Calculated properties

Formula  Symmetry  Case  Method  Remark  Result
Mo4GeSn3  P-6m2  -  hybrid DFT (HSE06)  -  DOS within ~0.2 eV of EF 0.452 states/eV per atom
orthorhombic Ag₂AsS₃  Imm2  -1.5% equibiaxial strain in (100)  DFT (LDA)  doubtful: the average over energy may be far from the value at the Fermi level itself, and can even change the other way  DOS within ~0.2 eV of EF 0.466 states/eV per atom
rhombohedral Pt₅Ag₃  R3̄m  -  MS0  -  DOS within ~0.2 eV of EF 0.681 states/eV per atom
rhombohedral Mg₂PtZn₃  R3̄m  -  AM05  -  DOS within ~0.2 eV of EF 0.261 states/eV per atom
rhombohedral La₂AgAu  R3̄m  -  DFT (r2SCAN)  -  DOS within ~0.2 eV of EF 1.083 states/eV per atom; average electron speed at the Fermi level 3.101 10⁵ m/s; intraband plasma frequency ωp (isotropic average) 4.088 eV; unscreened plasma energy in the basal plane 3.701 eV; c-axis unscreened plasma energy 4.767 eV; ρ × λ (directional average) 13.26 10⁻¹⁶ Ω m²
orthorhombic AgGa₂Al₅  Fmmm  -  DFT (PBEsol)  -  DOS within ~0.2 eV of EF 0.329 states/eV per atom
hexagonal CoSiN₂  P6₃/mmc  -  DFT (LDA)  -  DOS within ~0.2 eV of EF 0.901 states/eV per atom
γ-titanium aluminide  P4/mmm  -  DFT (r2SCAN)  -  DOS within ~0.2 eV of EF 0.806 states/eV per atom; average electron speed at the Fermi level 4.043 10⁵ m/s
trigonal ordered In₀.₂₅Ga₀.₇₅P₀.₅Sb₀.₅  P3m1  in the unit cell of InAl₃P₂Sb₂  DFT (PBEsol)  -  DOS within ~0.2 eV of EF 0.047 states/eV per atom
tetragonal TiMnRu₂  P4/mmm  -  r²SCAN-L  -  DOS within ~0.2 eV of EF 0.514 states/eV per atom; average electron speed at the Fermi level 4.186 10⁵ m/s; spin polarization near EF 58.09 %; largest atomic spin magnetic moment 3.272 Bohr magnetons
tetragonal LaNi₂Ga₂  I4/mmm  -  WC  -  DOS within ~0.2 eV of EF 0.874 states/eV per atom
orthorhombic SnSi₂  Imma  -1.5% equibiaxial strain in (001)  hybrid DFT (HSE06)  -  DOS within ~0.2 eV of EF 0.056 states/eV per atom